DFT results

* NbTaPdS₆, 2D form: DFT-r2SCAN calculated band gap 0.00 eV
* Co4SiGe in P-6m2: DFT-PBEsol calculated band gap 0.00 eV